{"compound": "reduced-density amorphous InGaZnO4 (ρ = 5.53 g cm⁻³)", "system": "H on metal at an O vacancy holding one H (charge -1; with two electrons trapped on metals)", "method": "LAK on r²SCAN geometries", "remark": "such values missed their lab check, which had only other elements; a learned potential made the glass; some sites may ionize in a larger cell; some sites aren't minima in HSE06; some sites include a lasting rearrangement of the glass; most sites are probably less stable than at charge +1", "site-averaged ²H NMR quadrupolar coupling magnitude C_Q (24 sites) [MHz]": 0.068, "min. absolute ²H QCC (C_Q, 24 sites) [MHz]": 0.024, "maximum magnitude of the ²H quadrupolar coupling constant C_Q over 24 sites [MHz]": 0.093, "1σ dispersion in the magnitude of C_Q (e²qQ/h) for ²H over 24 sites [MHz]": 0.016, "size of the quadrupole coupling C_Q of ²H (mean over the 5 sites where it's bonded to 1 Ga) [MHz]": 0.076, "size of the quadrupole coupling C_Q of ²H (mean over the 6 sites where it's bonded to 1 Ga and 1 Zn) [MHz]": 0.075}